Simulation summary

r2SCAN+rVV10 predicts that Hg2SbF5 (#1) has a calculated E_gap of 2.50 eV.
HSE06 predicts that the point defect Se_As in cobalt diarsenide (#14) (Wyckoff 4e, x = 0.35, y = 0.63, z = 0.13) has a donor level (1+/0) above E_v of 0.28 eV and a donor level (1+/0) below E_c of 0.00 eV.